DFT results

1. Si(CH3)3(N(C(CH3)(NCH3))(CH3)) surface species on the Ir (111) facet: optB88-vdW//rev-vdW-DF2 (remark: the same calculation in rev-vdW-DF2 missed its lab check on binding energies) harmonic Gibbs free energy of adsorption at 10 Pa and 200 °C -0.18 eV, harmonic Gibbs free energy of adsorption at 10 Pa and 300 °C 0.19 eV, harmonic Gibbs free energy of adsorption at 10 Pa and 400 °C 0.55 eV
2. BI3 adsorbed on Mo(321): r2SCAN+rVV10//rev-vdW-DF2 (remark: the same calculation in rev-vdW-DF2 missed its lab check on binding energies; an adsorbate has partly split; some starts fell apart, so it may be short-lived) harmonic Gibbs free energy of adsorption at 10 Pa and 200 °C -1.47 eV, harmonic Gibbs free energy of adsorption at 10 Pa and 300 °C -1.22 eV, harmonic Gibbs free energy of adsorption at 10 Pa and 400 °C -0.98 eV
3. SiH3N(CH3)2 adsorbed on Si-terminated C54-TiSi2(111): rev-vdW-DF2 (remark: this method missed its lab check on binding energies; some starts fell apart, so it may be short-lived) harmonic Gibbs free energy of adsorption at 10 Pa and 200 °C 0.34 eV, harmonic Gibbs free energy of adsorption at 10 Pa and 300 °C 0.63 eV, harmonic Gibbs free energy of adsorption at 10 Pa and 400 °C 0.90 eV
4. AlCpI2 adsorbed on Al/Ni-terminated NiAl(110): optB88-vdW//rev-vdW-DF2 (remark: the same calculation in rev-vdW-DF2 missed its lab check on binding energies; some starts fell apart, so it may be short-lived) harmonic Gibbs free energy of adsorption at 10 Pa and 200 °C -0.66 eV, harmonic Gibbs free energy of adsorption at 10 Pa and 300 °C -0.39 eV, harmonic Gibbs free energy of adsorption at 10 Pa and 400 °C -0.12 eV